Simulation summary

PBE predicts that cubic HfO2 (Fm-3m, #225) has an energy relative to the Pca21 phase of 61.71 meV atom⁻¹.